Relaxed structures from a DFT study of Mg on In's site at the In core of the 90° Shockley partial in InP (F-43m)

They can include metastable forms and reference structures, such as a clean host or a free molecule. Learned potentials proposed many of the starting structures, and made any amorphous part.

The defect in the dipole's cell (In287MgP288, charge -1), relaxed in r2SCAN:
576
Lattice="20.4103 -20.5032 0.021 22.9027 20.5032 -0.0398 0 0 16.707" pbc="T T T"
P 11.418 -10.665 0.022
P 21.137 -7.262 0.002
P 28.3 -7.267 0
In 8.953 -6.358 0.016
In 23.547 -6.4 0.001
In 30.7 -6.439 0.024
P 30.781 -3.869 0.009
P 37.692 -3.934 0
P 8.854 -3.807 0.015
P 23.695 -3.837 -0.004
In 3.966 -2.972 0.006
In 18.93 -2.983 -0.004
In 1.109 0.429 0.001
In 8.184 0.42 0.035
P 36.875 2.935 -0.007
P 22.075 2.992 -0.01
In 17.369 3.896 -0.005
In 24.489 3.867 -0.013
P 17.439 6.441 0.006
P 24.601 6.423 -0.006
P 31.884 6.363 0.039
In 12.645 7.231 -0.018
In 19.827 7.279 -0.004
In 27.02 7.27 0
In 34.307 7.256 -0.007
P 12.643 9.78 -0.011
P 19.841 9.832 0.004
P 27.055 9.83 -0.006
In 15.035 10.615 0.034
In 22.235 10.694 -0.009
In 29.474 10.691 0.008
P 22.184 13.252 -0.015
P 29.442 13.252 -0.015
In 17.388 14.02 -0.003
In 24.588 14.108 -0.021
In 19.637 17.492 -0.031
P 3.532 -0.437 0.066
In 31.867 3.783 0.114
P 15.004 13.167 0.089
In 14.543 0.578 0.182
In 33.183 -3.093 0.289
P 33.932 -0.619 0.903
In 12.052 0.624 1.434
P 36.004 -0.631 1.743
P 12.754 -3.714 1.93
In 12.674 -6.288 2.03
P 30.053 -0.5 2.006
In 25.39 0.447 1.991
In 40.848 0.449 2.039
P 11.399 3.011 2.038
In 13.742 3.918 2.039
In 23.226 17.513 2.049
P 22.84 20.059 2.046
P 17.621 -17.506 2.089
In 20.035 -16.648 2.094
P 19.912 -14.094 2.092
P 27.085 -14.066 2.065
In 15.031 -13.263 2.098
In 22.323 -13.244 2.092
P 15.036 -10.685 2.093
P 22.286 -10.685 2.088
P 29.444 -10.688 2.075
In 31.853 -9.912 2.093
In 10.217 -9.756 2.116
In 17.465 -9.822 2.095
In 24.688 -9.826 2.09
P 31.843 -7.368 2.093
P 17.518 -7.256 2.099
P 24.72 -7.268 2.086
P 10.233 -7.172 2.102
In 19.944 -6.403 2.092
In 27.121 -6.426 2.086
P 27.227 -3.865 2.076
P 5.225 -3.81 2.106
P 20.1 -3.842 2.096
In 36.513 -3.145 2.103
In 22.523 -2.966 2.08
In 29.623 -3.043 2.094
In 7.65 -2.899 2.14
In 15.279 -2.919 2.057
P 15.91 -0.437 2.114
P 22.951 -0.425 2.058
In 4.791 0.438 2.131
In 18.279 0.428 2.106
P 4.38 2.979 2.064
P 18.507 2.984 2.083
P 25.712 2.995 2.063
In 35.544 3.722 2.08
In 28.164 3.827 2.072
In 6.759 3.881 2.062
In 20.896 3.854 2.083
P 35.507 6.32 2.069
P 21.005 6.412 2.086
P 28.245 6.395 2.082
P 13.83 6.46 2.089
In 16.227 7.249 2.094
In 30.678 7.245 2.132
In 9.082 7.262 2.068
In 23.403 7.282 2.084
P 16.242 9.8 2.116
P 23.438 9.841 2.082
P 30.707 9.825 2.096
In 18.629 10.656 2.094
In 25.847 10.702 2.082
P 18.585 13.211 2.095
P 25.813 13.263 2.071
In 20.969 14.085 2.076
In 28.23 14.135 2.077
P 20.837 16.642 2.058
In 34.222 -6.549 2.223
P 7.242 -0.368 2.255
P 33.033 2.884 2.251
P 34.165 -4.007 2.409
In 32.354 0.415 2.652
P 12.311 -0.403 3.838
In 28.832 0.428 4.038
In 37.084 0.426 3.992
In 11.648 -2.86 4.089
P 26.448 -0.438 4.13
P 39.563 -0.438 4.056
P 14.914 2.978 4.118
P 36.847 2.97 4.149
P 7.897 3.131 4.144
In 39.288 3.839 4.13
Mg 10.27 3.915 4.114
P 10.252 6.424 4.124
P 24.439 16.651 4.142
In 19.638 17.525 4.133
P 21.224 -17.517 4.181
In 23.632 -16.664 4.184
P 16.275 -14.104 4.18
P 23.508 -14.108 4.179
In 25.912 -13.263 4.173
In 18.699 -13.247 4.179
P 11.422 -10.676 4.194
P 18.677 -10.687 4.177
P 25.854 -10.704 4.175
In 28.255 -9.882 4.17
In 13.835 -9.762 4.172
In 21.093 -9.832 4.176
P 21.14 -7.272 4.174
P 28.247 -7.335 4.175
P 13.861 -7.179 4.151
In 30.659 -6.601 4.188
In 16.312 -6.36 4.182
In 23.546 -6.404 4.172
In 9.033 -6.225 4.193
P 30.641 -4.074 4.167
P 37.703 -3.906 4.205
P 16.432 -3.798 4.189
P 23.687 -3.846 4.166
P 9.069 -3.624 4.198
In 3.941 -2.983 4.184
In 18.898 -2.961 4.177
In 26.091 -2.986 4.162
P 3.54 -0.443 4.174
P 19.366 -0.431 4.234
In 1.138 0.436 4.15
In 14.706 0.41 4.186
In 21.793 0.439 4.176
P 29.359 2.949 4.183
P 22.09 2.99 4.165
In 17.297 3.827 4.162
In 24.505 3.859 4.154
P 17.405 6.387 4.18
P 24.618 6.422 4.165
P 31.88 6.354 4.244
In 19.795 7.246 4.172
In 34.311 7.241 4.164
In 12.61 7.272 4.17
In 27.035 7.285 4.166
P 12.642 9.821 4.175
P 19.827 9.804 4.177
P 27.082 9.853 4.165
In 15.044 10.606 4.212
In 22.22 10.677 4.171
In 29.503 10.74 4.175
P 22.175 13.235 4.164
P 29.511 13.319 4.158
In 17.392 14.04 4.189
In 24.577 14.097 4.157
In 31.85 3.775 4.333
P 15.027 13.149 4.265
In 8.361 0.634 4.381
In 32.927 -3.13 4.489
P 32.254 -0.638 5.129
In 10.857 0.642 5.643
P 30.177 -0.633 5.949
P 36.121 -0.504 6.137
In 40.819 0.433 6.147
In 29.583 -3.129 6.239
In 25.361 0.462 6.246
P 11.424 3.069 6.162
In 13.799 3.837 6.234
In 20.887 3.841 6.248
In 6.759 3.873 6.227
In 28.13 3.858 6.245
P 13.829 6.404 6.232
In 9.081 7.259 6.19
P 25.804 13.245 6.243
In 20.971 14.093 6.249
In 28.219 14.113 6.24
P 20.834 16.653 6.226
In 23.223 17.525 6.227
P 22.848 20.075 6.193
P 17.597 -17.518 6.262
In 20.018 -16.661 6.267
P 19.901 -14.103 6.27
P 27.084 -14.071 6.277
In 22.315 -13.254 6.267
In 15.073 -13.22 6.268
P 15.053 -10.654 6.256
P 22.277 -10.693 6.267
P 29.445 -10.688 6.265
In 31.848 -9.889 6.285
In 10.219 -9.759 6.281
In 17.481 -9.812 6.263
In 24.679 -9.834 6.258
P 17.53 -7.253 6.255
P 24.706 -7.277 6.263
P 31.843 -7.343 6.3
P 10.233 -7.175 6.277
In 27.109 -6.454 6.265
In 19.954 -6.402 6.261
In 12.673 -6.289 6.263
P 27.191 -3.897 6.261
P 5.205 -3.839 6.262
P 20.106 -3.846 6.254
P 12.741 -3.709 6.269
In 36.505 -3.053 6.276
In 22.529 -2.975 6.257
In 7.617 -2.906 6.262
In 15.246 -2.903 6.298
P 6.996 -0.426 6.311
P 22.958 -0.436 6.262
In 4.63 0.431 6.297
In 18.116 0.435 6.305
P 4.371 2.985 6.266
P 18.485 2.98 6.253
P 25.693 3.006 6.254
In 35.637 3.845 6.279
P 21 6.402 6.258
P 28.235 6.418 6.263
P 35.556 6.406 6.254
In 16.215 7.237 6.269
In 23.401 7.268 6.251
In 30.665 7.271 6.307
P 16.24 9.79 6.297
P 23.434 9.828 6.256
P 30.703 9.844 6.27
In 18.63 10.643 6.265
In 25.845 10.686 6.252
P 18.593 13.197 6.266
In 34.233 -6.537 6.367
P 15.657 -0.369 6.411
P 33.218 2.94 6.432
P 34.19 -3.991 6.486
In 33.843 0.463 6.824
P 10.576 -0.429 8.019
In 29.131 0.435 8.191
In 37.359 0.403 8.17
In 25.899 -13.207 8.34
In 28.277 -9.826 8.344
P 13.895 -7.227 8.326
In 16.335 -6.391 8.348
P 16.485 -3.839 8.342
P 23.696 -3.837 8.348
In 18.929 -2.982 8.348
In 26.102 -2.96 8.343
In 11.269 -2.887 8.26
P 39.744 -0.454 8.28
P 19.365 -0.449 8.341
P 26.646 -0.431 8.26
In 21.767 0.443 8.328
P 36.875 2.936 8.346
P 7.931 2.989 8.316
P 22.075 2.992 8.342
P 29.393 2.977 8.311
P 15.013 3.108 8.34
In 10.311 3.876 8.256
In 24.489 3.867 8.34
In 39.29 3.853 8.324
P 10.246 6.433 8.296
P 24.601 6.423 8.347
In 12.646 7.233 8.317
In 19.829 7.281 8.349
In 34.307 7.256 8.346
P 12.644 9.782 8.338
P 27.055 9.83 8.348
In 22.236 10.694 8.344
P 22.184 13.252 8.339
P 29.441 13.251 8.338
In 17.388 14.02 8.349
In 24.588 14.108 8.332
P 24.456 16.664 8.315
In 19.637 17.492 8.322
P 21.209 -17.52 8.36
In 23.61 -16.658 8.363
P 16.278 -14.091 8.361
P 23.508 -14.097 8.359
In 18.701 -13.237 8.36
P 11.418 -10.664 8.375
P 18.675 -10.676 8.357
P 25.87 -10.653 8.351
In 13.844 -9.795 8.351
In 21.092 -9.824 8.355
P 21.137 -7.262 8.355
P 28.3 -7.267 8.356
In 8.953 -6.358 8.368
In 23.547 -6.4 8.353
In 30.7 -6.439 8.376
P 30.781 -3.869 8.363
P 37.692 -3.933 8.353
P 8.853 -3.807 8.366
In 3.967 -2.972 8.358
P 3.53 -0.437 8.418
In 1.108 0.429 8.356
In 8.188 0.42 8.383
In 17.38 3.9 8.351
P 17.441 6.445 8.356
P 31.884 6.363 8.392
In 27.02 7.27 8.353
P 19.842 9.833 8.357
In 15.035 10.616 8.384
In 29.474 10.691 8.361
P 15.004 13.169 8.441
In 14.541 0.6 8.546
In 31.867 3.783 8.467
In 33.183 -3.092 8.642
P 33.932 -0.619 9.256
In 12.047 0.603 9.809
P 36.003 -0.631 10.096
P 12.755 -3.715 10.28
In 25.39 0.448 10.343
P 17.618 -17.507 10.444
In 20.031 -16.647 10.449
P 19.91 -14.093 10.447
P 27.079 -14.06 10.419
In 22.32 -13.242 10.444
P 15.036 -10.685 10.446
P 22.284 -10.683 10.442
P 29.444 -10.684 10.431
In 31.855 -9.911 10.44
In 17.465 -9.822 10.447
In 24.685 -9.823 10.442
P 31.842 -7.368 10.446
P 24.719 -7.266 10.44
In 19.944 -6.403 10.444
In 27.119 -6.424 10.44
In 12.675 -6.29 10.382
P 27.226 -3.863 10.43
P 20.101 -3.842 10.447
In 22.524 -2.966 10.432
In 29.623 -3.042 10.448
In 15.281 -2.923 10.41
P 30.053 -0.499 10.36
P 22.951 -0.425 10.409
In 40.845 0.448 10.393
P 4.388 2.98 10.424
P 11.421 3.042 10.372
P 18.514 2.983 10.439
P 25.712 2.995 10.415
In 35.543 3.722 10.433
In 28.165 3.827 10.426
In 6.759 3.894 10.376
In 13.784 3.936 10.399
In 20.902 3.855 10.438
P 35.507 6.32 10.422
P 21.007 6.412 10.439
P 28.245 6.395 10.435
P 13.835 6.473 10.433
In 9.066 7.272 10.374
In 16.239 7.256 10.446
In 23.405 7.282 10.438
P 23.438 9.841 10.436
P 30.708 9.825 10.449
In 18.631 10.657 10.447
In 25.848 10.702 10.435
P 18.584 13.212 10.448
P 25.813 13.263 10.425
In 20.969 14.085 10.43
In 28.23 14.134 10.43
P 20.837 16.641 10.411
In 23.225 17.513 10.402
P 22.837 20.058 10.4
In 15.03 -13.263 10.451
In 10.217 -9.756 10.469
P 17.518 -7.256 10.451
P 10.233 -7.172 10.455
P 5.224 -3.811 10.459
In 36.512 -3.146 10.456
In 7.649 -2.905 10.491
P 15.908 -0.439 10.465
In 4.784 0.435 10.482
In 18.28 0.427 10.459
In 30.678 7.245 10.485
P 16.242 9.804 10.469
In 34.222 -6.548 10.576
P 7.237 -0.37 10.601
P 33.033 2.884 10.604
P 34.165 -4.007 10.763
In 32.354 0.414 11.006
P 12.322 -0.414 12.203
In 37.082 0.425 12.346
In 11.65 -2.876 12.44
P 39.561 -0.439 12.41
In 28.832 0.429 12.392
P 21.224 -17.517 12.534
In 23.629 -16.66 12.537
P 16.273 -14.104 12.533
P 23.504 -14.105 12.533
In 25.904 -13.255 12.526
In 18.696 -13.246 12.532
P 11.421 -10.677 12.548
P 18.675 -10.686 12.531
P 25.851 -10.7 12.528
In 28.25 -9.879 12.525
In 13.836 -9.763 12.525
In 21.091 -9.831 12.53
P 21.139 -7.271 12.528
P 28.246 -7.334 12.529
P 13.862 -7.181 12.504
In 30.659 -6.601 12.541
In 16.313 -6.363 12.535
In 23.544 -6.402 12.525
In 9.034 -6.227 12.547
P 30.641 -4.074 12.52
P 16.436 -3.802 12.54
P 23.686 -3.844 12.519
In 3.941 -2.984 12.537
In 18.901 -2.963 12.53
In 26.09 -2.985 12.515
P 3.537 -0.444 12.527
P 26.448 -0.437 12.483
In 1.134 0.435 12.504
In 14.718 0.402 12.543
In 21.797 0.438 12.529
P 29.359 2.949 12.537
P 14.924 2.973 12.474
P 22.094 2.99 12.52
P 36.845 2.969 12.503
P 7.869 3.109 12.495
In 17.31 3.828 12.517
In 39.285 3.839 12.484
In 10.263 3.938 12.466
In 24.508 3.859 12.508
P 17.406 6.388 12.534
P 24.619 6.422 12.518
P 10.249 6.482 12.474
In 19.799 7.247 12.527
In 34.31 7.241 12.517
In 12.649 7.277 12.524
In 27.037 7.285 12.52
P 12.637 9.821 12.529
P 19.827 9.804 12.531
P 27.082 9.854 12.518
In 22.221 10.677 12.524
In 29.504 10.74 12.528
P 22.175 13.235 12.517
P 29.511 13.319 12.512
In 17.39 14.038 12.542
In 24.577 14.096 12.511
P 24.438 16.651 12.495
In 19.636 17.524 12.487
P 37.702 -3.907 12.558
P 9.069 -3.624 12.551
P 19.371 -0.433 12.584
P 31.88 6.354 12.597
In 15.045 10.605 12.566
P 15.024 13.147 12.618
In 8.361 0.593 12.73
In 31.851 3.775 12.687
In 32.926 -3.13 12.843
P 32.254 -0.638 13.482
In 10.848 0.593 14.001
P 30.176 -0.633 14.303
P 36.121 -0.504 14.491
In 40.817 0.432 14.5
P 11.424 3.041 14.528
P 22.847 20.074 14.546
P 17.594 -17.518 14.614
In 20.015 -16.661 14.619
P 19.899 -14.103 14.623
P 27.078 -14.066 14.629
In 22.312 -13.252 14.623
In 15.072 -13.22 14.622
P 15.053 -10.654 14.61
P 22.275 -10.692 14.621
P 29.445 -10.686 14.616
In 31.85 -9.889 14.646
In 10.219 -9.76 14.635
In 17.48 -9.812 14.618
In 24.676 -9.832 14.614
P 17.53 -7.254 14.61
P 24.705 -7.275 14.616
P 10.233 -7.175 14.632
In 27.107 -6.452 14.619
In 19.954 -6.402 14.615
In 12.674 -6.294 14.617
P 27.19 -3.896 14.615
P 5.204 -3.84 14.616
P 20.107 -3.847 14.608
P 12.746 -3.713 14.622
In 29.583 -3.129 14.593
In 36.504 -3.054 14.63
In 22.529 -2.975 14.611
In 7.617 -2.911 14.619
P 22.959 -0.436 14.616
In 25.362 0.462 14.6
P 4.379 2.985 14.611
P 18.488 2.978 14.609
P 25.694 3.007 14.608
In 13.817 3.845 14.582
In 20.89 3.84 14.603
In 35.636 3.845 14.633
In 6.76 3.885 14.618
In 28.131 3.858 14.599
P 13.829 6.406 14.596
P 21.001 6.402 14.612
P 28.235 6.418 14.616
P 35.556 6.405 14.608
In 16.221 7.236 14.626
In 9.069 7.264 14.586
In 23.402 7.268 14.605
P 23.435 9.829 14.609
P 30.703 9.844 14.624
In 18.629 10.642 14.62
In 25.845 10.686 14.606
P 18.592 13.196 14.62
P 25.804 13.245 14.597
In 20.97 14.092 14.602
In 28.219 14.112 14.594
P 20.833 16.652 14.579
In 23.222 17.524 14.58
P 31.842 -7.344 14.654
In 34.233 -6.538 14.723
In 15.253 -2.91 14.65
P 6.993 -0.428 14.667
In 4.625 0.428 14.65
In 18.128 0.432 14.657
In 30.665 7.271 14.661
P 16.238 9.788 14.652
P 34.189 -3.992 14.84
P 15.673 -0.378 14.76
P 33.217 2.939 14.786
In 33.843 0.462 15.178
P 10.57 -0.437 16.37
In 29.131 0.435 16.545
In 37.359 0.403 16.524
In 11.275 -2.893 16.613
P 39.744 -0.454 16.634
P 26.646 -0.432 16.614
P 21.21 -17.521 16.708
In 23.611 -16.659 16.714
P 16.278 -14.091 16.715
P 23.509 -14.098 16.709
In 18.701 -13.237 16.715
In 25.899 -13.207 16.709
P 18.675 -10.676 16.711
P 25.87 -10.654 16.703
In 13.844 -9.795 16.706
In 21.092 -9.824 16.71
In 28.277 -9.827 16.704
P 13.895 -7.227 16.682
In 16.336 -6.391 16.703
P 16.486 -3.84 16.699
In 26.102 -2.96 16.697
P 19.369 -0.45 16.698
In 21.77 0.443 16.683
P 7.93 2.99 16.683
P 29.393 2.977 16.665
P 15.003 3.097 16.691
In 10.312 3.873 16.657
In 39.29 3.853 16.678
P 10.245 6.429 16.666
P 24.456 16.664 16.668
